First-principles data

Calculations on fluorite-type SrCl2 (under biaxial strain of +0.5% in the (110) plane) with PBEsol yield an energy difference ΔE with respect to the unstrained lattice of 0.159 meV/atom and an average in-plane stress (tensile positive) of 0.275 GPa.
With PET-OMAD-S (machine-learned potential), we obtain for K2S in Fm-3m a shear modulus (VRH average) of 10.64 GPa, a polycrystalline Young's modulus (Hill) of 26.96 GPa, a C11 of 35.66 GPa, a C12 of 11.15 GPa, a C44 of 9.68 GPa and a Poisson's ratio (Voigt–Reuss–Hill average) of 0.267.